Calculated properties

## Pb4SSe3 [Imma]
DFT (PBEsol) results
total energy with respect to the P4/mmm-ordered phase: -0.797 meV atom⁻¹

## AlIn [R-3m]
PET-OMAD-S (machine-learned potential) results
total energy with respect to the P4/mmm-ordered phase: 6.997 meV atom⁻¹

## Sn3GeSe4 [Imma]
DFT-LDA results
remark: doubtful: the cells may differ in a second way, such as a distortion that only some of them made, so their differences needn't come from the stated change
total energy with respect to the P4/mmm-ordered phase: -2.918 meV atom⁻¹